First-principles data

rVV10 run on orthorhombic Zr3Nb (space group No. 25) (remark: doubtful: it includes the strain energy of another functional's geometry) finished: formation energy from the elements = 0.11 eV/atom
r2SCAN run on tetragonal CdNaRbS2 (space group No. 119) finished: formation energy from the elements = -1.12 eV/atom
r2SCAN run on trigonal InVHfN (space group No. 164) finished: formation energy from the elements = -0.91 eV/atom
SCAN run on rhombohedral AuBa2As (space group No. 160) (remark: doubtful: it includes the strain energy of another functional's geometry) finished: formation energy from the elements = -1.06 eV/atom